DFT results

When the gas-phase ligand exchange Ni(CH2CHCH2)Cp + AlCl3 → Ni(CH2CHCH2)Cl + AlCpCl2 is calculated with ωB97M-V//ωB97X-D3(BJ), the Eckart tunneling factor at the highest transition state (100 °C) is 1, the Eckart tunneling factor at the highest transition state (200 °C) is 1, the Eckart tunneling factor at the highest transition state (300 °C) is 1 and the Eckart tunneling factor at the highest transition state (400 °C) is 1.
When the gas-phase ligand-exchange reaction CrO2Cl2 + BH3 → CrH(O)2Cl + BH2Cl is calculated with ωB97M-V//ωB97X-D3(BJ), the Eckart tunneling factor at the highest transition state (100 °C) is 1, the Eckart tunneling factor at the highest transition state (200 °C) is 1, the Eckart tunneling factor at the highest transition state (300 °C) is 1 and the Eckart tunneling factor at the highest transition state (400 °C) is 1.
When the gas-phase protolysis Al(CH3)3 + H2O2 → Al(CH3)2(OOH) + CH4 is calculated with ωB97M-V//ωB97X-D3(BJ), the Eckart tunneling factor at the highest transition state (100 °C) is 1, the Eckart tunneling factor at the highest transition state (200 °C) is 1, the Eckart tunneling factor at the highest transition state (300 °C) is 1 and the Eckart tunneling factor at the highest transition state (400 °C) is 1.
We ran ωB97M-V//ωB97X-D3(BJ) on the gas-phase silylation reaction B(CH3)3 + Si2H6 → CH3B(CH3)SiH3 + SiH3CH3 and found that its Eckart tunneling factor at the highest transition state (100 °C) is 1.1, its Eckart tunneling factor at the highest transition state (200 °C) is 1, its Eckart tunneling factor at the highest transition state (300 °C) is 1 and its Eckart tunneling factor at the highest transition state (400 °C) is 1.
When the reaction in which gaseous Ir(acac)(CO)2 and SiH2Cl2 swap ligands to produce gaseous IrH(CO)2 and SiHCl2OC(CH3)(CHC(CH3)(O)) (acac: acetylacetonate) is calculated with ωB97M-V//ωB97X-D3(BJ), the Eckart tunneling factor at the highest transition state (100 °C) is 1, the Eckart tunneling factor at the highest transition state (200 °C) is 1, the Eckart tunneling factor at the highest transition state (300 °C) is 1 and the Eckart tunneling factor at the highest transition state (400 °C) is 1.
We ran ωB97M-V//ωB97X-D3(BJ) on the gas-phase reaction Hf(CH3O)3Cp + cyclo[CH2SiH2CH2SiH2] → Hf(CH2SiH2CH2SiH2(cyclo[CHCHCHCHCH]))(CH3O)3 (second reactant: a molecular model of a carbosilane ring of two Si; surface modeled: a low-k organosilicate) (remark: another of the model's groups binds in the highest saddle, which may lie too low) and found that its Eckart tunneling factor at the highest transition state (100 °C) is 1, its Eckart tunneling factor at the highest transition state (200 °C) is 1, its Eckart tunneling factor at the highest transition state (300 °C) is 1 and its Eckart tunneling factor at the highest transition state (400 °C) is 1.
When the gas-phase reaction Si(OCH3)3(CH2CH2CH3) + Si(OH)3(Si(OH)3) → Si(OCH3)2(Si(OH)3)(CH2CH2CH3) + Si(OH)3(OCH3) (second reactant: a molecular model of an oxygen vacancy, which is an Si-Si bond; surface modeled: silica) is calculated with ωB97M-V//ωB97X-D3(BJ), the Eckart tunneling factor at the highest transition state (100 °C) is 1, the Eckart tunneling factor at the highest transition state (200 °C) is 1, the Eckart tunneling factor at the highest transition state (300 °C) is 1 and the Eckart tunneling factor at the highest transition state (400 °C) is 1.
We ran ωB97M-V//ωB97X-D3(BJ) on the gas-phase ligand exchange Rh(acac)3 + AlH3 → RhH(acac)2 + AlH2(acac) (acac: acetylacetonate) and found that its Eckart tunneling factor at the highest transition state (100 °C) is 1.1, its Eckart tunneling factor at the highest transition state (200 °C) is 1, its Eckart tunneling factor at the highest transition state (300 °C) is 1 and its Eckart tunneling factor at the highest transition state (400 °C) is 1.
We ran ωB97M-V//ωB97X-D3(BJ) on the gas-phase protolysis Ir(MeCp)(chd) + HCOOH → Ir(HCOO)(chd) + MeCpH (MeCpH: 1-methylcyclopentadiene, chd: 1,3-cyclohexadiene) and found that its Eckart tunneling factor at the highest transition state (100 °C) is 4.1, its Eckart tunneling factor at the highest transition state (200 °C) is 2.4, its Eckart tunneling factor at the highest transition state (300 °C) is 1.9 and its Eckart tunneling factor at the highest transition state (400 °C) is 1.6.
We ran ωB97M-V//ωB97X-D3(BJ) on the gas-phase ligand-exchange reaction ZnCl2 + SiH2Cl2 → ZnHCl + SiHCl3 and found that its Eckart tunneling factor at the highest transition state (100 °C) is 1, its Eckart tunneling factor at the highest transition state (200 °C) is 1, its Eckart tunneling factor at the highest transition state (300 °C) is 1 and its Eckart tunneling factor at the highest transition state (400 °C) is 1.
We ran ωB97M-V//ωB97X-D3(BJ) on the gas-phase reaction Si(CH3)3(OCH3) + Si(OH)(CH3)(OSiH3)2 → Si(CH3)(OSiH3)2(OSi(CH3)3) + CH3OH (second reactant: a molecular model of a silanol beside a methyl; surface modeled: a low-k organosilicate) and found that its Eckart tunneling factor at the highest transition state (100 °C) is 1, its Eckart tunneling factor at the highest transition state (200 °C) is 1, its Eckart tunneling factor at the highest transition state (300 °C) is 1 and its Eckart tunneling factor at the highest transition state (400 °C) is 1.
We ran ωB97M-V//ωB97X-D3(BJ) on H + BBr3 → HBr + BBr2 (abstraction, gas phase) and found that its Eckart tunneling factor at the highest transition state (100 °C) is 1.1, its Eckart tunneling factor at the highest transition state (200 °C) is 1, its Eckart tunneling factor at the highest transition state (300 °C) is 1 and its Eckart tunneling factor at the highest transition state (400 °C) is 1.
We ran ωB97M-V//ωB97X-D3(BJ) on the gas-phase protolysis Pt(MeCp)(CH3)3 + CH3OH → Pt(CH3O)(MeCp)(CH3)2 + CH4 and found that its Eckart tunneling factor at the highest transition state (100 °C) is 4, its Eckart tunneling factor at the highest transition state (200 °C) is 2.2, its Eckart tunneling factor at the highest transition state (300 °C) is 1.7 and its Eckart tunneling factor at the highest transition state (400 °C) is 1.4.
When the gas-phase reaction HCl + Si(CH3)(OSiH3)3 → CH4 + SiCl(OSiH3)3 (second reactant: a molecular model of a methyl; surface modeled: a low-k organosilicate) is calculated with ωB97M-V//ωB97X-D3(BJ), the Eckart tunneling factor at the highest transition state (100 °C) is 1, the Eckart tunneling factor at the highest transition state (200 °C) is 1, the Eckart tunneling factor at the highest transition state (300 °C) is 1 and the Eckart tunneling factor at the highest transition state (400 °C) is 1.
We ran ωB97M-V//ωB97X-D3(BJ) on the gas-phase reaction WCl5 + cyclo[OSiH2OSiH2] → W(OSiH2OSiH2Cl)Cl4 (second reactant: a molecular model of a siloxane ring of two Si; surface modeled: silica) and found that its Eckart tunneling factor at the highest transition state (100 °C) is 1, its Eckart tunneling factor at the highest transition state (200 °C) is 1, its Eckart tunneling factor at the highest transition state (300 °C) is 1 and its Eckart tunneling factor at the highest transition state (400 °C) is 1.
When the gas-phase proton-transfer reaction AlH(CH3)2 + H2O2 → Al(CH3)2(OOH) + H2 is calculated with ωB97M-V//ωB97X-D3(BJ), the Eckart tunneling factor at the highest transition state (100 °C) is 1, the Eckart tunneling factor at the highest transition state (200 °C) is 1, the Eckart tunneling factor at the highest transition state (300 °C) is 1 and the Eckart tunneling factor at the highest transition state (400 °C) is 1.